Simulation summary

DD-PBE0 on HSE06 geometries run on α-gallium nitride, calcium–aluminum complex (Ca_Ga–Al_Ga), charge 0, spin 1/2, about C1 symmetry, nucleus: Ga with 4 N at 1.92 to 1.96 Å, 1.96 Å from the atom with the most spin finished: quadrupole coupling eQVzz/h of ⁶⁹Ga = 20.5 MHz, net spin on the atom (in its Voronoi cell) = -0.007 electrons